crystal; space group; case; theory; electronic permittivity, as AMSET was given it
cubic actinium phosphide; Fm3̄m; temperature: 900, bands: hse06, carriers: electrons, doping: 19; perturbation theory (r2SCAN); 13.1
triclinic KMo₂O₄; P1̄; temperature: 900, bands: hse06, carriers: electrons, doping: 19; perturbation theory (r2SCAN); 7.0
monoclinic ZnSb₂; P2₁/c; temperature: 600, bands: hse06, carriers: holes, doping: 19; perturbation theory (r2SCAN); 13.9
trigonal BiRh₃S₆; P3̄1c; temperature: 900, bands: hse06, carriers: holes, doping: 19; perturbation theory (r2SCAN); 16.8
tetragonal Mg₂HgTe₃; I4̄m2; temperature: 900, bands: hse06, carriers: holes, doping: 19; perturbation theory (r2SCAN); 6.7
Ir2HgZnIn4; P42/m; temperature: 600, bands: hse06, carriers: holes, doping: 19; perturbation theory (r2SCAN); 20.5
monoclinic Ca₂Ni₃O₈; C2/m; temperature: 600, bands: hse06, carriers: holes, doping: 19; perturbation theory (r2SCAN+U); 6.8
pyrite-type CdSe₂; -; -; perturbation theory (r2SCAN); 8.9
rhombohedral BiSbTe₃; R3m; temperature: 600, bands: hse06, carriers: holes, doping: 19; perturbation theory (r2SCAN); 29.5
half-Heusler ScPtSb; -; -; perturbation theory (r2SCAN); 16.0
tetragonal Hg₂GeTe₄; I4̄; temperature: 600, bands: hse06, carriers: electrons, doping: 19; perturbation theory (r2SCAN); 13.2
monoclinic PbSn₃Se₄; P2₁/m; -; perturbation theory (r2SCAN); 15.0